Simulation summary

## pyrite-type PdSb2
PET-MAD-S 1.6 (machine-learned potential) results
remark: without LO-TO splitting
top optical phonon: 181 cm-1

## SnZnSeTe (P3m1, #156)
PBEsol results
remark: without LO-TO splitting
top optical phonon: 191 cm-1